First-principles data

3C-carborundum, substitutional Cr impurity at the Si site, 3C, charge state 0, total spin 1, close to Td by DD-PBE0 on HSE06 geometries => net spin on all the C atoms -0.22 electrons, net spin on all the Cr atoms 2.10 electrons, net spin on all the Si atoms 0.12 electrons